{"compound": "monoclinic Fr2AgAuS2", "space_group": "C2/m", "method": "HSE06", "remark": "doubtful: it includes the strain energy of another functional's geometry", "energy of mixing from FrAgS and FrAuS in the Cmcm structure [meV/atom]": -1.096}